Simulation summary

crystal & system & functional & remark & result \\
\hline
polar orthorhombic (Pca21) ZrO2 with Si on 3.12% of the cation sites and Ti on 3.12% of the cation sites & fully relaxed, single Zr30SiTiO64 SQS & DFT (PBEsol) & not checked against measurements; the polar phase is strongly distorted & lattice constant a 5.263 Å; lattice constant b 5.050 Å; lattice constant c 5.061 Å \\
(Sc, W) co-doped rutile TiO2 with 2 Sc and 1 W on Ti sites in 16 formula units & lowest-energy configuration found, relaxed to zero stress, space group Cm, parent rutile axes with a ≤ b & DFT-LDA & not checked against measurements; the rutile cell can't hold a distortion that may lower it & lattice constant a 4.583 Å; lattice constant b 4.583 Å; lattice constant c 2.951 Å; volume per formula unit 31.00 Å³; largest deviation of a cell angle from 90° 0.3 degrees \\
Al0.75Sc0.25N in the flat-layer P6_3/mmc-type hexagonal structure (planarity imposed), with Zn on 4.17% and Zr on 4.17% of cation sites & fully relaxed, single Al32Sc12Zr2Zn2N48 SQS & DFT-LDA & not checked against measurements & lattice constant a 3.399 Å; lattice constant c 4.250 Å \\
BeO in the flat-layer P6_3/mmc-type hexagonal structure (planarity imposed), 25% of cation sites occupied by Zn & fully relaxed, single Be36Zn12O48 SQS & r2SCAN meta-GGA & not checked against measurements & lattice constant a 2.837 Å; lattice constant c 5.207 Å \\
AlN in the flat-layer P6_3/mmc-type hexagonal structure (planarity imposed), with Ca on 16.7% and Ti on 16.7% of cation sites & epitaxial constraint: wurtzite-phase (0001), biaxial strain -3%, single quasirandom configuration, Al32Ca8Ti8N48 & r2SCAN+rVV10 & not checked against measurements & lattice constant a 3.152 Å; lattice constant c 5.433 Å \\
zinc blende ZnO co-doped with 16.7% Na and 16.7% B on the cation sites & fully relaxed, single Zn32Na8B8O48 SQS & DFT (PBEsol) & not checked against measurements & lattice constant a 4.489 Å \\
zinc blende AlN co-doped with 37.5% Mg and 12.5% W on the cation sites & fully relaxed, single Al24Mg18W6N48 SQS & r2SCAN+rVV10 & not checked against measurements & lattice constant a 4.541 Å \\
vacancy-compensated Li-substituted B1-ZnO (dopant cation fraction 8.33%, 4.17% of O sites empty) & fully relaxed, single Zn44Li4O46 SQS & DFT (PBEsol) & not checked against measurements & lattice constant a 4.257 Å \\
perovskite (BaZrO3)_8 cell with La occupying 1 and Li occupying 1 of the Ba positions & cell relaxed to zero stress, most favorable configuration found, in space group Pm, pseudocubic coordinate system with a ≤ b ≤ c & DFT-LDA & not checked against measurements & lattice constant a 4.108 Å; lattice constant b 4.109 Å; lattice constant c 4.144 Å; volume per formula unit 69.94 Å³; mean bond angle at the anions that join octahedra 164.5 degrees \\
zinc blende GaN co-doped with 12.5% Zn and 4.17% W on the cation sites & fully relaxed, single Ga40Zn6W2N48 SQS & DFT-LDA & not checked against measurements & lattice constant a 4.482 Å \\
vacancy-compensated Ga-doped zinc-blende Zn0.67Mg0.33O (Ga on 8.33% and vacancies on 4.17% of cation sites) & fully relaxed, single Zn26Mg16Ga4O48 SQS & r2SCAN+rVV10 & not checked against measurements & lattice constant a 4.538 Å \\
zinc blende GaN co-doped with 12.5% Ca and 12.5% Ge on the cation sites & fully relaxed, single Ga36Ca6Ge6N48 SQS & DFT (PBEsol) & not checked against measurements & lattice constant a 4.578 Å \\
RP-phase Sr4Ti3O10 with 1 Pb_Sr per 2 f.u. & at zero stress, P1 phase, undistorted RP axes with a ≤ b & r2SCAN+rVV10 & not checked against measurements & lattice constant a 3.892 Å; lattice constant b 3.901 Å; lattice constant c 28.169 Å; volume per formula unit 213.82 Å³; mean bond angle at the anions that join octahedra 176.1 degrees; largest deviation of a cell angle from 90° 0.5 degrees \\
rock-salt GaN co-doped with 25 at.% Mg and 8.33 at.% Mo (cation basis) & fully relaxed, single Ga32Mg12Mo4N48 SQS & DFT-LDA & not checked against measurements & lattice constant a 4.232 Å \\
layered hexagonal (held flat) AlN with Mg on 25% of the cation sites and Zr on 25% of the cation sites, with the dopants filling adjacent basal planes in turn & Al24Mg12Zr12N48 periodic cell, no epitaxial constraint, relaxed lattice & DFT-LDA & not checked against measurements & lattice constant a 3.522 Å; lattice constant c 4.224 Å \\
zincblende ZnO with 4.17% of the anion sites occupied by Se & Zn48O46Se2 periodic cell, no epitaxial constraint, relaxed lattice & DFT-LDA & not checked against measurements & lattice constant a 4.531 Å \\
zinc blende GaN co-doped with 16.7% Mg and 16.7% Ge on the cation sites & fully relaxed, single Ga32Mg8Ge8N48 SQS & DFT-LDA & not checked against measurements & lattice constant a 4.478 Å \\
zinc blende BeO with Mg on 25% of the cation sites & stress-free, one quasi-random Be36Mg12O48 cell & DFT (PBEsol) & not checked against measurements & lattice constant a 3.994 Å \\
polar orthorhombic (Pca21) Hf0.5Zr0.5O2 with Al on 6.25% of the cation sites and Ta on 6.25% of the cation sites & (001) film, 0% biaxial strain, one Hf14Zr14Al2Ta2O64 SQS & DFT (PBEsol) & not checked against measurements & lattice constant a 5.243 Å; lattice constant b 4.996 Å; lattice constant c 5.032 Å \\
AlN in the flat-layer P6_3/mmc-type hexagonal structure (planarity imposed), with Ca on 8.33% and Ti on 8.33% of cation sites & epitaxial constraint: wurtzite-phase (0001), biaxial strain -2%, single quasirandom configuration, Al40Ca4Ti4N48 & DFT (PBEsol) & not checked against measurements & lattice constant a 3.123 Å; lattice constant c 4.572 Å \\
(Na, Nb) co-substituted perovskite BaTiO3 (4 Na on Ba sites and 4 Nb on Ti sites per 8 formula units) & a single unstressed quasirandom cell of Cc symmetry, pseudocubic lattice parameters a ≤ b ≤ c & DFT (PBEsol) & not checked against measurements & lattice constant a 3.956 Å; lattice constant b 3.987 Å; lattice constant c 3.987 Å; volume per formula unit 62.88 Å³; mean bond angle at the anions that join octahedra 172.3 degrees; largest deviation of a cell angle from 90° 0.3 degrees \\
rock-salt AlN co-doped with 4.17 at.% Be and 4.17 at.% Ti (cation basis) & fully relaxed, single Al44Be2Ti2N48 SQS & DFT (PBEsol) & not checked against measurements & lattice constant a 4.050 Å \\
rock-salt CaO supercell with 4 of its 16 Ca atoms replaced by Ba & single SQS, zero stress, space group P1, pseudocubic axes with a ≤ b ≤ c & DFT-LDA & not checked against measurements & lattice constant a 4.852 Å; lattice constant b 4.917 Å; lattice constant c 4.973 Å; volume per formula unit 29.65 Å³; largest deviation of a cell angle from 90° 1.0 degrees \\
perovskite SrHfO3 with 2 substitutional Bi_Sr and 1 V_Sr in 8 formula units & cell relaxed to zero stress, most favorable configuration found, in space group Pm, pseudocubic coordinate system with a ≤ b ≤ c & DFT (PBEsol) & not checked against measurements & lattice constant a 4.059 Å; lattice constant b 4.060 Å; lattice constant c 4.080 Å; volume per formula unit 67.23 Å³; mean bond angle at the anions that join octahedra 155.2 degrees; largest deviation of a cell angle from 90° 0.3 degrees \\
ZrO2 in the polar orthorhombic Pca2_1 structure with N substituted on 1.56% and H on 1.56% of the anion sites & Zr32O62NH periodic cell, no epitaxial constraint, relaxed lattice & DFT-LDA & not checked against measurements & lattice constant a 5.210 Å; lattice constant b 5.017 Å; lattice constant c 5.038 Å \\
layered hexagonal (held flat) AlN with Mg on 12.5% of the cation sites and Hf on 12.5% of the cation sites, with the dopants confined to every second basal plane & Al36Mg6Hf6N48 periodic cell, no epitaxial constraint, relaxed lattice & r2SCAN meta-GGA & not checked against measurements & lattice constant a 3.389 Å; lattice constant c 4.257 Å \\
CaTiO3–CaZrO3 perovskite superlattice with (111) orientation & repeat unit of 3 + 1 cation layers, cell fully relaxed in P21/c, pseudocubic a, b, c from shortest to longest & r2SCAN+rVV10 & not checked against measurements & lattice constant a 3.851 Å; lattice constant b 3.863 Å; lattice constant c 3.863 Å; volume per formula unit 57.46 Å³; mean bond angle at the anions that join octahedra 151.6 degrees; largest deviation of a cell angle from 90° 1.2 degrees \\
perovskite SrZrO3 with 2 substitutional La_Sr and 1 V_Sr in 8 formula units & cell relaxed to zero stress, most favorable configuration found, in space group Pm, pseudocubic coordinate system with a ≤ b ≤ c & DFT (PBEsol) & not checked against measurements & lattice constant a 4.070 Å; lattice constant b 4.070 Å; lattice constant c 4.098 Å; volume per formula unit 67.89 Å³; mean bond angle at the anions that join octahedra 154.6 degrees; largest deviation of a cell angle from 90° 0.5 degrees \\
Tm-substituted polar orthorhombic Hf0.5Zr0.5O2 with Tm on 6.25% of cation sites and 1.56% of the O sites vacant to compensate it & fully relaxed, single Hf15Zr15Tm2O63 SQS & DFT-LDA & not checked against measurements & lattice constant a 5.204 Å; lattice constant b 5.010 Å; lattice constant c 5.039 Å \\
perovskite-structured KNbO3 & (111) film, 0% epitaxial strain, R3m structure, pseudocubic cell with a ≤ b ≤ c & DFT-LDA & not checked against measurements; functionals give different space groups & lattice constant a 3.961 Å; lattice constant b 3.965 Å; lattice constant c 3.966 Å; volume per formula unit 62.28 Å³; mean bond angle at the anions that join octahedra 173.4 degrees \\
zinc blende ZnO with Li on 25% of the cation sites and Ga on 25% of the cation sites & stress-free, one quasi-random Zn24Li12Ga12O48 cell & DFT-LDA & not checked against measurements & lattice constant a 4.432 Å \\
wurtzite GaN with Mg on 8.33% of the cation sites and Si on 8.33% of the cation sites & (0001) film at +2% biaxial strain, one quasi-random Ga40Mg4Si4N48 cell & DFT-LDA & not checked against measurements & lattice constant a 3.209 Å; lattice constant c 5.073 Å \\